Simulation summary

Q: What does r2SCAN+rVV10 give for a ferroelectric Pca2_1 Hf₀.₅Zr₀.₅O₂(001) film sandwiched between O-terminated RuO₂(100) electrodes under short-circuit conditions (8 cation planes thick, ordered alloy, rutile RuO2 strained to fit the film, abrupt single-domain model, polarization counted from cubic fluorite, with 1/2 O removed for each outermost cation at its top interface, polarized toward the top interface, polarity named as it started, at the interface that the polarization points toward) (remark: not checked against measurements; the film didn't stay uniform, so its phase and any polarization are only the starting ones; the relaxation didn't fully converge; an electrode reconstructed; the film reconstructed here)?
A: The areal density of contacts between oxygen in the film and ruthenium in the electrode is 3.8 per nm², the min. contact length (film O to electrode Ru) is 1.94 Å, the average contact length d_avg from oxygen in the film to ruthenium in the electrode is 2.00 Å, the areal density of contacts between zirconium in the film and oxygen in the electrode is 7.6 per nm², the min. contact length (film Zr to electrode O) is 2.05 Å and the average contact length d_avg from zirconium in the film to oxygen in the electrode is 2.28 Å.

Task: estimate the r2SCAN+rVV10 result for a SrRuO₃/t-PbTiO₃ (P4mm)/SrRuO₃ (001) junction with RuO₂-terminated electrodes at zero bias (short circuit) (17 cation planes thick, ending in PbO, cubic perovskite SrRuO3 strained to fit the film, abrupt single-domain model, with Ca in place of all the outermost cations at its top interface, polarized away from the top interface, at the interface that the polarization points away from) (remark: not checked against measurements).
Answer: areal density of contacts between oxygen in the film and ruthenium in the electrode 6.6 per nm², min. contact length (film O to electrode Ru) 1.89 Å, average contact length d_avg from oxygen in the film to ruthenium in the electrode 1.89 Å, areal density of contacts between calcium in the film and ruthenium in the electrode 26.6 per nm², min. contact length (film Ca to electrode Ru) 3.54 Å and average contact length d_avg from calcium in the film to ruthenium in the electrode 3.54 Å